Computed values

Task: estimate the r²SCAN+rVV10 result for the reaction O-H* + MoO2Cl2 → O-MoO2Cl* + HCl at a full inhibitor layer of ethanol (bound by EtOH + OH* → C2H5O* + H2O; 3.4 per nm²) on amorphous SiO$_2$ film surface with an areal OH density of 4.1/nm² (1.45 nm² supercell) (remark: not checked against measurements; one patch of a glass that a learned potential made; the slab has a lower form).
Answer: apparent barrier (transition state vs. separated reactants) 0.62 eV, activation energy E$_a$ referenced to the adsorbed state 1.19 eV, reaction energy from the separated reactants to the adsorbed products 0.11 eV and reaction energy from the separated reactants to the separated products 0.07 eV